Simulation summary

Task: estimate the r2SCAN meta-GGA result for a defect pair of the carbon self-interstitial and the hydrogen interstitial in 4H-SiC (in its lowest form at each charge) (remark: not checked against measurements).
Answer: lowest eigenvalue of the elastic dipole tensor in charge state 0 (positive for lattice expansion) 12.7 eV, intermediate eigenvalue of the elastic dipole tensor in charge state 0 (positive for lattice expansion) 14.4 eV and largest principal value of the elastic dipole tensor in charge state 0 (positive for lattice expansion) 35.3 eV

Task: estimate the r2SCAN meta-GGA result for a defect pair of an aluminum-on-hafnium substitution and the oxygen vacancy in polar orthorhombic HfO$_2$ [Pca2$_1$] (in its lowest form at each charge) (remark: not checked against measurements).
Answer: min eig(P$_{ij}$), elastic dipole tensor, q = -1, E$_F$ − E$_{VBM}$ = 0 (positive for expansion) -14.5 eV, elastic dipole tensor, middle principal component, q = -1, E$_F$ at VBM, positive if the defect expands the lattice -10.8 eV and largest principal value of the elastic dipole tensor in charge state -1 with the Fermi level at the VBM (positive for lattice expansion) 0.3 eV